DFT results

Crystal, Space group, System, Theory, Result
rhombohedral LiMnSb, "R-3m, no. 166", -, r²SCAN, volume 22.7 Å³ per atom
trigonal La2Ti3O9, "P-3c1, no. 165", -, r²SCAN, net moment 0.00 μB per atom
monoclinic PdTa2Se6, "C2/m, no. 12", -, "r2SCAN+rVV10, for the best-conducting or the mean polarisation", energy of the lowest plasmon for the best-conducting or the mean polarisation 20.64 eV
triclinic Cu2In3Si6As9, "P1, no. 1", temperature: 300, "self-consistent phonons (a learned potential corrected by r2SCAN, on DFT's structure as the potential relaxed it when warm)", "lowest static frequency in the superlattice at 300 K by SCPH in a potential corrected to r2SCAN 37 cm⁻¹; static frequency of the softest mode that doubles the cell at 300 K by SCPH in a potential corrected to r2SCAN 38 cm⁻¹; static frequency of the lowest optical mode at Γ at 300 K by SCPH in a potential corrected to r2SCAN 56 cm⁻¹; static frequency of the lowest optical mode at Γ, if it's polar, at 300 K by SCPH in a potential corrected to r2SCAN 56 cm⁻¹; anharmonicity σ at 300 K by SCPH in a potential corrected to r2SCAN 0.19; volume at 300 K by SCPH in a potential corrected to r2SCAN 22.78 Å³ per atom"